crystal & symmetry & system & method & remark & result & experiment \\
\hline
Si$_{3}$CGe$_{2}$ & P3m1 & - & DFT (LDA) & - & lattice parameter a 3.611 angstrom; lattice parameter c 9.030 angstrom & - \\
ZrOsP & P31m & - & DFT-r2SCAN & - & lattice parameter a 6.423 angstrom; lattice parameter c 3.869 angstrom & - \\
copper dialuminide & I4/mmm & - & PBE+D3(BJ) & - & lattice parameter a 2.741 angstrom; lattice parameter c 11.19 angstrom & a = 4.05, c = 5.8 Å (θ' (tetragonal), semicoherent precipitate in Al-Cu alloy) \\
barium chloride & - & thin film exposing the (10$\bar{1}$0) face, with a thickness of about 14 Å & DFT-PBEsol & - & lattice parameter a 4.587 angstrom; b-axis length 7.991 angstrom; average nearest-neighbor distance 3.052 angstrom; vertical distance between the top and bottom atoms 12.59 angstrom & - \\
laitakarite (Bi$_{4}$Se$_{3}$) & - & substitutional N impurity at the Se site (3-fold site), on 1 of 12 sublattice sites & PBE+D3(BJ) & - & lattice parameter a 4.192 angstrom; lattice parameter c 40.05 angstrom; average nearest-neighbor distance at the 3-coordinate dopant site 2.291 angstrom; relative change in volume per atom -2.449 % & - \\
GeSi$_{2}$O$_{6}$ & C2 & substitutional B impurity at the Si site, 25% B-doped & DFT-PBEsol & - & lattice parameter a 8.602 angstrom; b-axis length 4.774 angstrom; lattice parameter c 5.373 angstrom; average nearest-neighbor distance at the 4-coordinate dopant site 1.463 angstrom; relative change in volume per atom -5.999 % & - \\
SnSi$_{11}$ & P$\bar{4}$m2 & substitutional In impurity at the Sn site, on 1 of 4 sublattice sites & DFT-r2SCAN & - & lattice parameter a 3.893 angstrom; lattice parameter c 16.75 angstrom; average nearest-neighbor distance at the 4-coordinate dopant site 2.561 angstrom; relative change in volume per atom -0.057 % & - \\
NbMoSSe$_{3}$ & P3m1 & substitutional Cl impurity at the S site (next to 3 Nb), on 1 of 6 sublattice sites & r²SCAN+D3(BJ) & - & lattice parameter a 3.343 angstrom; lattice parameter c 25.53 angstrom; average nearest-neighbor distance at the 3-coordinate dopant site 2.545 angstrom; relative change in volume per atom 0.014 % & - \\
Ga$_{6}$SeS$_{5}$ & - & 2D slab & DFT (LDA) & - & lattice parameter a 3.590 angstrom; b-axis length 18.64 angstrom; vertical distance between the top and bottom atoms 4.733 angstrom & - \\
ordered W$_{0.5}$Mo$_{0.5}$Se$_{2}$ & P$\bar{6}$m2 & substitutional Cr impurity at the Mo site, -1.2% biaxial strain in the (0001) plane, 1/4 doping & PBE+D3(BJ) & doubtful & lattice parameter a 3.240 angstrom; lattice parameter c 12.78 angstrom; average nearest-neighbor distance at the 6-coordinate dopant site 2.446 angstrom; relative change in volume per atom -0.330 % & - \\
KTaO3 & Pm-3m & N substituting for O, 4.17% N & DFT-r2SCAN & - & lattice parameter a 3.998 angstrom; average nearest-neighbor distance at the 2-coordinate dopant site 2.024 angstrom; relative change in volume per atom 0.605 % & - \\
Li$_{2}$GaPTe & P4/mmm & substitutional Sn impurity at the P site, on 1 of 5 sublattice sites & DFT-PBEsol & - & lattice parameter a 3.621 angstrom; lattice parameter c 7.873 angstrom; average nearest-neighbor distance at the 6-coordinate dopant site 2.697 angstrom; relative change in volume per atom 5.335 % & - \\
TlGa$_{3}$Ge$_{4}$Te$_{4}$ & P1 & substitutional Pb impurity at the Ga site (site 2 of 3), on 1 of 6 sublattice sites & PBE+D3(BJ) & - & lattice parameter a 4.172 angstrom; b-axis length 7.176 angstrom; lattice parameter c 11.98 angstrom; average nearest-neighbor distance at the 4-coordinate dopant site 2.904 angstrom; relative change in volume per atom 2.454 % & - \\
Mo$_{3}$Se$_{5}$Te & Cm & - & r²SCAN+D3(BJ) & - & lattice parameter a 13.38 angstrom; b-axis length 3.344 angstrom; lattice parameter c 10.20 angstrom; volumetric mass density 7.002 g/cm^3; average nearest-neighbor distance 2.545 angstrom; conventional unit cell angle β 122.6 deg & - \\
ordered In$_{0.25}$Al$_{1.75}$NP & Cm & substitutional Ge impurity at the Al site (site 7 of 7), 7.14% Ge-doped & DFT-r2SCAN & - & lattice parameter a 23.27 angstrom; b-axis length 3.550 angstrom; lattice parameter c 6.136 angstrom; average nearest-neighbor distance at the 2-coordinate dopant site 1.978 angstrom; relative change in volume per atom 0.697 % & - \\
SrAg$_{2}$ZrTe$_{4}$ & Cmm2 & - & DFT-PBE & - & lattice parameter a 9.008 angstrom; b-axis length 10.31 angstrom; lattice parameter c 5.653 angstrom & - \\